| compound | space group | system | functional | remark | defect formation enthalpy ΔHf [eV] |
|---|---|---|---|---|---|
| SnPtS2Te2 | Pm | neutral Sn-on-S antisite (next to 1 Pt and 2 Sn), 24-atom cell, from the pure elements | r2SCAN+rVV10+SOC | doubtful: it includes the strain energy of another functional's geometry | 1.10 |
| AuCu3Zn4 | P4/mmm | neutral vacancy on the Au sublattice, 32-atom simulation cell, with respect to the elemental phases | DFT-HSE06 | doubtful: it includes the strain energy of another functional's geometry | 0.96 |
| In3GaP4 | R3m | neutral vacancy on the P sublattice (site 3 of 8), 48-atom simulation cell, with respect to the elemental phases | SevenNet-l3i5+D3(BJ) (machine-learned potential) | - | 1.72 |
| BaAg3In4 | P4/mmm | neutral vacancy on the Ag sublattice (5-fold site), 32-atom simulation cell, with respect to the elemental phases | DFT-PBEsol | - | 0.70 |
| AgCuTl2Cl6 | I4/mmm | neutral Tl on the Cl site (site 1 of 2), 30-atom simulation cell, with respect to the elemental phases | DFT-PBEsol | doubtful: the cell's symmetry or starting geometry may have kept it from a lower structure | 0.32 |
| CuBi3O6 | P2/m | neutral vacancy on the Cu sublattice, 40-atom simulation cell, with respect to the elemental phases | DFT-HSE06 | doubtful: it includes the strain energy of another functional's geometry | 3.34 |
| Ti8C5O3 | R-3m | neutral vacancy on the O sublattice, 32-atom simulation cell, with respect to the elemental phases | DFT-r2SCAN | - | 5.07 |
| Zr2TiMo3N6 | P312 | neutral vacancy on the Zr sublattice (site 1 of 2), 36-atom simulation cell, with respect to the elemental phases | r2SCAN-L | doubtful: it includes the strain energy of another functional's geometry | 2.59 |
| Sr2Rh4NiSb3 | P-4m2 | neutral Sr on the Rh site (site 3 of 3), 30-atom simulation cell, with respect to the elemental phases | DFT-HSE06 | doubtful: it includes the strain energy of another functional's geometry | 1.45 |
| V2Sn2S3Se5 | - | neutral vacancy on the S sublattice (site 1 of 3) in a sheet, 36-atom simulation cell, with respect to the elemental phases | DFT-PBEsol | - | 1.88 |
| In4GaAl3Sb8 | R3m | neutral vacancy on the Sb sublattice (next to 1 Ga and 3 In), 32-atom simulation cell, with respect to the elemental phases | r2SCAN+SOC | doubtful: it includes the strain energy of another functional's geometry | 2.55 |
| Rh2NiAl3 | P4/mmm | neutral vacancy on the Ni sublattice, 24-atom simulation cell, with respect to the elemental phases | DFT-HSE06 | doubtful: it includes the strain energy of another functional's geometry | 1.21 |
| SnSi11 | C222 | neutral F interstitial, 24-atom cell, Sn-rich | r2SCAN+rVV10 | doubtful: it includes the strain energy of another functional's geometry | -1.80 |
| stannic oxide | Pnma | neutral vacancy on the Sn sublattice (site 2 of 2), O-rich limit, 48-atom supercell | DFT-HSE06 | doubtful: it includes the strain energy of another functional's geometry | 7.65 |
| Ta13Mo3 | Amm2 | neutral He at an interstitial site, Ta-rich limit, 32-atom supercell | DFT-HSE06 | doubtful: it includes the strain energy of another functional's geometry | 3.39 |
| Li4RuH6 | R-3c | neutral Li vacancy (8-fold site), 44-atom cell, from the pure elements | MACE-MPA-0 (machine-learned potential) | - | 1.68 |